{"formula": "gas-phase ion-pair formation e⁻ + Ti(tBu)(OMe)3 → Ti(tBu)(OMe)2⁺ + OCH3⁻ + e⁻", "xc": "r2SCAN-D4//ωB97X-D3(BJ)", "remark": "not checked against measurements", "thermodynamic threshold energy at 0 K [eV]": 8.85}
{"formula": "the gas-phase dissociative electron attachment e⁻ + Ti(vinyl)(NMe2)3 → Ti(NMe2)3 + C2H3⁻", "xc": "r2SCAN-D4//ωB97X-D3(BJ)", "remark": "not checked against measurements", "thermodynamic threshold energy at 0 K [eV]": 2.64}
{"formula": "gas-phase ion-pair formation e⁻ + P(NH2)(OtBu)2 → P(OtBu)2⁺ + NH2⁻ + e⁻", "xc": "PBE0-D3(BJ)//ωB97X-D3(BJ)", "remark": "not checked against measurements", "thermodynamic threshold energy at 0 K [eV]": 8.83}
{"formula": "gas-phase dissociative ionization e⁻ + NiCl2(tmeda) → NiCl(tmeda) + Cl⁺ + 2 e⁻", "case": "tmeda: tetramethylethylenediamine", "xc": "B2GP-PLYP-D3(BJ)//ωB97X-D3(BJ)", "remark": "not checked against measurements; the double hybrid and the other functionals disagree", "thermodynamic threshold energy at 0 K [eV]": 16.04}
{"formula": "gas-phase dissociative ionization e⁻ + Y(NMe2)2(OH) → Y(NMe2)2 + OH⁺ + 2 e⁻", "xc": "B2GP-PLYP-D3(BJ)//ωB97X-D3(BJ)", "remark": "not checked against measurements", "thermodynamic threshold energy at 0 K [eV]": 18.29}
{"formula": "gas-phase dissociative electron attachment e⁻ + MnEt(CO)5 → Mn(CO)5 + C2H5⁻", "xc": "PBE0-D3(BJ)//ωB97X-D3(BJ)", "remark": "not checked against measurements", "thermodynamic threshold energy at 0 K [eV]": 1.99}
{"formula": "reaction WF₂Cl₄(g) + e⁻ → WFCl₄(g) + F⁻(g)", "xc": "CCSD(T)//ωB97X-D3(BJ)", "remark": "not checked against measurements; some of this molecule's thresholds have a large triples correction", "thermodynamic threshold energy at 0 K [eV]": 0.55}
{"formula": "gas-phase dissociative electron attachment e⁻ + Te(OiPr)2 → Te(OiPr) + OiPr⁻", "xc": "CCSD(T)//ωB97X-D3(BJ)", "remark": "not checked against measurements", "thermodynamic threshold energy at 0 K [eV]": 0.76}
{"formula": "gas-phase ion-pair formation e⁻ + SbCl2(NHtBu) → SbCl2⁻ + NHtBu⁺ (rearranged) + e⁻", "xc": "ωB97M-V//ωB97X-D3(BJ)", "remark": "not checked against measurements; a ground state's spin is unsure", "thermodynamic threshold energy at 0 K [eV]": 5.72}
{"formula": "formation of the Sc(NCO)₂⁺/NCO⁻ ion pair in electron collisions with free Sc(NCO)₃ molecules", "xc": "CCSD(T)//ωB97X-D3(BJ)", "remark": "not checked against measurements", "thermodynamic threshold energy at 0 K [eV]": 8.64}
{"formula": "gas-phase electron-impact dissociative ionization e + HfCl₄(AsH₃) → HfCl₃(AsH₃)⁺ + Cl + 2e", "xc": "CCSD(T)//ωB97X-D3(BJ)", "remark": "not checked against measurements", "thermodynamic threshold energy at 0 K [eV]": 11.21}
{"formula": "gas-phase dissociative electron attachment e⁻ + MnCp(CO)2(NCMe) → MnCp(CO)(NCMe)⁻ (rearranged) + CO", "case": "NCMe: acetonitrile", "xc": "r2SCAN-D4//ωB97X-D3(BJ)", "remark": "not checked against measurements; the double hybrid and the other functionals disagree; a ground state's spin is unsure", "thermodynamic threshold energy at 0 K [eV]": 1.01}
{"formula": "gas-phase dissociative ionization e⁻ + SiI(NMe2) → SiI + NMe2⁺ (rearranged) + 2 e⁻", "xc": "CCSD(T)//ωB97X-D3(BJ)", "remark": "not checked against measurements", "thermodynamic threshold energy at 0 K [eV]": 9.67}
{"formula": "gas-phase ion-pair formation e⁻ + Zn(NMe2)2 → Zn(NMe2)⁻ + NMe2⁺ (rearranged) + e⁻", "xc": "PBE0-D3(BJ)//ωB97X-D3(BJ)", "remark": "not checked against measurements", "thermodynamic threshold energy at 0 K [eV]": 7.35}
{"formula": "the gas-phase dissociative electron attachment e⁻ + WF5(NiPr2) → WF4(NiPr2)⁻ + F", "xc": "B2GP-PLYP-D3(BJ)//ωB97X-D3(BJ)", "remark": "not checked against measurements", "thermodynamic threshold energy at 0 K [eV]": 3.14}
{"formula": "gas-phase dissociative ionization e⁻ + SiI(NMe2)3 → SiI(NMe2)2 + NMe2⁺ (rearranged) + 2 e⁻", "xc": "r2SCAN-D4//ωB97X-D3(BJ)", "remark": "not checked against measurements", "thermodynamic threshold energy at 0 K [eV]": 9.68}